1. HfMoTi₂O₈ in C2/m: MACE-MPA-0 (machine-learned potential) bulk modulus B_0 209 GPa